Computed values

Calculations on the reaction [C4H9S]* + HfCl4 → Cl* + [C4H9S]HfCl3 at a full inhibitor layer of butanethiol (bound by BuSH → C4H9S* + H*; 0.7 per nm²) on dried amorphous SiO2 surface exposing strained Si sites (free OH density 1.4 nm⁻²) (1.45 nm² periodic slab, gas held at 10 Pa) with transition-state theory on HSE06-D3(BJ)//r2SCAN+rVV10 (remark: not checked against measurements; one patch of a glass that a learned potential made; the slab has a lower form; with estimated vibrations) yield a log10(k/s⁻¹) from the adsorbed state at 250 °C of -2.5. Calculations on a Zn atom (bonded to 5 O; 2.89 Å from the defect) at interstitial H (charge -1; as H on metal; nearest metals Zn at 1.6 Å, In at 1.9 Å, Zn at 2.9 Å, In at 3.1 Å and Ga at 3.2 Å) in a-InGaZnO4 (cooling rate 270 K/ps) with r2SCAN (remark: such values missed their lab check; a learned potential made the glass; usually not the lowest form at this charge) yield a ⁶⁷Zn NQCC (C_Q) of 16.1 MHz and a η (EFG) of 0.86.